{"compound": "SnGeSi₁₈", "space_group": "No. 8", "method": "HSE06@PBE", "calculated E_gap [eV]": 0.8}
{"compound": "TiPtSTe₃", "space_group": "No. 6", "method": "LDA (VWN)", "calculated E_gap [eV]": 0.0}